Simulation summary

* Hf4C2BiP [P-6m2]: r2SCAN mean Bader charge (Hf) 1.76 e, mean Bader charge (C) -2.26 e, mean Bader charge (Bi) -0.92 e, mean Bader charge (P) -1.62 e
* C8H20F4O4Te [P21]: r²SCAN+rVV10 mean Bader charge (C) 0.47 e, mean Bader charge (H) 0.04 e, mean Bader charge (O) -1.13 e, mean Bader charge (Te) 2.73 e, mean Bader charge (F) -0.72 e
* TlMnP3O9 [Pnma]: r²SCAN+U mean Bader charge (Tl) 0.87 e, mean Bader charge (Mn) 1.66 e, mean Bader charge (P) 3.86 e, mean Bader charge (O) -1.57 e
* Ti6P2O [C2/m]: r2SCAN mean Bader charge (Ti) 0.95 e, mean Bader charge (P) -2.10 e, mean Bader charge (O) -1.48 e
* CaInF5 [C2/c]: r2SCAN mean Bader charge (Ca) 1.72 e, mean Bader charge (In) 2.22 e, mean Bader charge (F) -0.79 e
* La3RuAu [Pnma]: r2SCAN mean Bader charge (La) 1.15 e, mean Bader charge (Ru) -1.78 e, mean Bader charge (Au) -1.68 e
* SrZn3As3 [P63/m]: r²SCAN+rVV10 mean Bader charge (Sr) 1.44 e, mean Bader charge (Zn) 0.47 e, mean Bader charge (As) -0.95 e
* Y4Se3S2 [C2/m]: r²SCAN+rVV10 mean Bader charge (Y) 1.84 e, mean Bader charge (Se) -1.51 e, mean Bader charge (S) -1.42 e
* K2Pd2NpSe4 [C2/m]: r²SCAN+rVV10 mean Bader charge (K) 0.80 e, mean Bader charge (Pd) 0.01 e, mean Bader charge (Np) 1.83 e, mean Bader charge (Se) -0.86 e
* Y2AgIn3 [P3m1]: r2SCAN mean Bader charge (Y) 1.58 e, mean Bader charge (Ag) -1.02 e, mean Bader charge (In) -0.72 e
* Bi2Te3 [P-3m1]: r²SCAN+rVV10 mean Bader charge (Bi) 0.78 e, mean Bader charge (Te) -0.52 e
* Cu2CoGa [P4/mmm]: r2SCAN mean Bader charge (Cu) -0.13 e, mean Bader charge (Co) 0.05 e, mean Bader charge (Ga) 0.21 e
* C20H19Br [Pc]: r²SCAN+rVV10 mean Bader charge (C) -0.04 e, mean Bader charge (H) 0.04 e, mean Bader charge (Br) -0.10 e
* Co2PaO6 [P-31m]: r²SCAN+U mean Bader charge (Co) 1.62 e, mean Bader charge (Pa) 3.07 e, mean Bader charge (O) -1.05 e
* Pt2HfIn [P63/mmc]: r2SCAN mean Bader charge (Pt) -1.31 e, mean Bader charge (Hf) 1.93 e, mean Bader charge (In) 0.69 e
* Ba3Ge2N2 [P21/m]: r²SCAN+rVV10 mean Bader charge (Ba) 1.31 e, mean Bader charge (Ge) -0.27 e, mean Bader charge (N) -1.69 e
* Sc2Ni2Sn [Immm]: r2SCAN mean Bader charge (Sc) 1.51 e, mean Bader charge (Ni) -1.09 e, mean Bader charge (Sn) -0.86 e
* SrPd12Si6 [R-3m]: r2SCAN mean Bader charge (Sr) 1.51 e, mean Bader charge (Pd) -0.53 e, mean Bader charge (Si) 0.81 e
* TaVW [Imma]: r2SCAN mean Bader charge (Ta) 0.78 e, mean Bader charge (V) 0.47 e, mean Bader charge (W) -1.25 e
* Au6Al2Sn [C2/m]: r2SCAN mean Bader charge (Au) -0.79 e, mean Bader charge (Al) 1.95 e, mean Bader charge (Sn) 0.84 e
* UMnAsN [P4/nmm]: r2SCAN mean Bader charge (U) 2.14 e, mean Bader charge (Mn) 0.69 e, mean Bader charge (As) -1.31 e, mean Bader charge (N) -1.52 e
* Y2RuIr3Ge4 [P-4m2]: r2SCAN mean Bader charge (Y) 1.83 e, mean Bader charge (Ru) -0.56 e, mean Bader charge (Ir) -1.35 e, mean Bader charge (Ge) 0.24 e
* C4H8CdCl2N8 [P21/c]: r²SCAN+rVV10 mean Bader charge (Cd) 1.29 e, mean Bader charge (C) 1.80 e, mean Bader charge (N) -1.37 e, mean Bader charge (H) 0.49 e, mean Bader charge (Cl) -0.69 e
* Zr2SiAsTe2 [P-4m2]: r²SCAN+rVV10 mean Bader charge (Zr) 1.62 e, mean Bader charge (Si) -0.40 e, mean Bader charge (As) -0.97 e, mean Bader charge (Te) -0.94 e